Computed values

Co7Ni [Fm-3m], Ir substituting for Co (next to 12 Co), 14.3% Ir / r²SCAN / density of states N(E) averaged over approximately EF ± 0.4 eV: 0.857 states/eV per atom / electron spin polarization in an energy window around EF: -65.41 % / total spin moment per cell: 13.17 μ_B / highest spin moment of any atom: 2.029 μ_B
Ga2Al3As2Sb3 (11-20) [R3m], film thickness 4.2 Å / HSE / CBM depth below vacuum: 3.50 eV
MgScNi4 [F-43m], neutral antisite Sc on the Ni sublattice, 24-atom supercell, elemental reference states / SCAN+rVV10 (remark: doubtful: it includes the strain energy of another functional's geometry) / defect formation energy: 0.83 eV
Sn2GeSe3 [P3m1] / MVS / theoretical energy separation between the highest filled and lowest empty states: 0.091 eV